{"compound": "alpha-aluminum oxide", "space_group": "#167", "system": "Coᵢ center, charge state +1, 2 unpaired electrons, free-carrier scattering neglected, defect concentration 1 × 10²⁰ cm⁻³, directionally averaged", "method": "HSE06 (partly with r²SCAN force constants) + T-matrix and Boltzmann transport", "remark": "the same calculation in r2SCAN missed its lab check on dopants that give free carriers; the defect's scattering is probably a little low; leaves out scattering by the defect's spin or reorientation", "phonon thermal conductivity degradation (T = 300 K) [%]": 23, "thermal resistivity increment ΔW (300 K) [m K/kW]": 7.9}